Simulation summary

InBr (Cmcm) / DFT (r2SCAN) / formation energy: -0.77 eV atom⁻¹ [expt.: formation enthalpy = -175.3 kJ/mol (298.15 K)]
Ga2GeTe (I-42d) / r2SCAN+rVV10 / phonon thermal conductivity κph in the direction where it is highest, from the Boltzmann equation with r2SCAN at room temperature: 11.05 W/(m·K) / ΔκL/κL from natural to isotopically pure composition (r2SCAN+vdW, 300 K): 3.1 %